binary-encounter-Bethe (BEB) theory on G0W0 levels//ωB97X-D3(BJ) gives gaseous AsCl2(SH) (name: dichloro(sulfanyl)arsine) (remark: not checked against measurements) a kiz (Maxwellian, Te = 2 eV) of 3.9e-16 m³/s, a kiz (Maxwellian, Te = 3 eV) of 3.4e-15 m³/s, a kiz (Maxwellian, Te = 5 eV) of 2.2e-14 m³/s and a kiz (Maxwellian, Te = 10 eV) of 1.1e-13 m³/s.

B3LYP-D4/C-PCM predicts that the third transition structure along the aqueous pathway for NH3-facilitated Si–N scission by water in silicon nitride modeled as a Si(NH2)(OH)2-NHSiH3 cluster (3 further explicit waters, etchant at 1 mol/L, associative path; at this point: H transfer) has a Si–N_LG distance (LG: leaving group) of 1.891 angstrom and an imaginary frequency magnitude of 951 cm^-1.

r2SCAN-D4//ωB97X-D3(BJ) gives the gas-phase dissociative electron attachment e⁻ + Co(MeCp)(chd) → Co(MeCp)⁻ + chd (chd: 1,3-cyclohexadiene) (remark: not checked against measurements) a thermochemical threshold Eth(0 K) of 2.36 eV.

harmonic transition-state theory on rev-vdW-DF2 gives the reaction SiH(CH3)3* → SiH(CH3)2* + CH3* on Ir(111) precovered with 2.5 Me-amd per nm² (1.61 nm² cell, Me-amd: N,N'-dimethylacetamidinate) (remark: this method missed its lab check on clean surfaces' barriers; may be too fast, as any rise to the separated fragments isn't counted) a log10 k_fwd (s⁻¹) at 200 °C of -8.7, a log10 k_fwd (s⁻¹) at 300 °C of -5.3, a log10 k_fwd (s⁻¹) at 400 °C of -2.9 and a log10 γ (reaction probability per gas-phase collision with the surface, no blocking by the layer, 300 °C) of -17.0.